Computed values

## Si, iron-hydrogen pair (Fe_i–H_i), charge +2, Cs symmetry, atom: the defect's H, with 2 Si as neighbours
r²SCAN results
remark: further local modes may be missing
highest single-atom vibrational wavenumber with all other atoms frozen: 2004 1/cm
second-highest vibrational wavenumber from the single-atom partial Hessian (all other atoms frozen): 458 1/cm
lowest vibrational wavenumber from the single-atom partial Hessian (all other atoms frozen): 340 1/cm

## alpha-quartz SiO2 [P3221], phosphorus atom occupying an oxygen lattice site (P_O), charge -1, C1 symmetry, atom: the defect's P, with 2 Si as neighbours
r²SCAN results
highest single-atom vibrational wavenumber with all other atoms frozen: 499 1/cm
second-highest vibrational wavenumber from the single-atom partial Hessian (all other atoms frozen): 404 1/cm
lowest vibrational wavenumber from the single-atom partial Hessian (all other atoms frozen): 163 1/cm

## 4H-SiC, chlorine-oxygen pair (Cl_C–O_i), 4H polytype, charge +3, C1 symmetry, atom: the defect's O, with 1 C and 1 Si as neighbours
r²SCAN results
remark: the structure may be metastable in r2SCAN
highest single-atom vibrational wavenumber with all other atoms frozen: 964 1/cm
second-highest vibrational wavenumber from the single-atom partial Hessian (all other atoms frozen): 517 1/cm
lowest vibrational wavenumber from the single-atom partial Hessian (all other atoms frozen): 255 1/cm

## monoclinic HfO2 [P21/c], nitrogen-hydrogen pair (N_O–H_i), charge +2, at a 3-fold site of O, C1 symmetry, atom: the defect's H, with 1 N as neighbours
r²SCAN results
highest single-atom vibrational wavenumber with all other atoms frozen: 3291 1/cm
second-highest vibrational wavenumber from the single-atom partial Hessian (all other atoms frozen): 1404 1/cm
lowest vibrational wavenumber from the single-atom partial Hessian (all other atoms frozen): 786 1/cm